{"formula": "Fe6In2N", "sg": "P4/mmm, tetragonal", "xc": "DFT-HSE06", "remark": "doubtful: the cells may be in different spin or electronic states, so their differences needn't come from the stated change", "magnetic moment [Bohr magnetons per atom]": 1.75}
{"formula": "Ni3Au2CuSn2", "sg": "Pm, monoclinic", "case": "+2.4% uniaxial strain along [100]", "xc": "DFT-r2SCAN", "largest Cu–ligand distance in the first coordination shell [Å]": 2.976, "average transverse strain [%]": -0.927}
{"formula": "CuCdAlS3", "sg": "Cm, monoclinic", "xc": "SevenNet-l3i5 (machine-learned potential)", "G_VRH [GPa]": 22.89, "Young's modulus (Voigt–Reuss–Hill average) [GPa]": 61.40, "Poisson's ratio νH in the Hill approximation": 0.341, "longitudinal sound speed in the polycrystalline material [km s⁻¹]": 4.909, "transverse elastic wave velocity in the polycrystal [km s⁻¹]": 2.410, "Debye temperature ΘD from the average sound velocity [K]": 292.0}
{"formula": "CrB (chromium monoboride)", "sg": "P6_3/mmc, hexagonal", "xc": "DFT (LDA)", "formation enthalpy [eV per atom]": 0.07, "measured": "CrB (Cmcm): formation enthalpy -75.3 kJ/mol (298.15 K)"}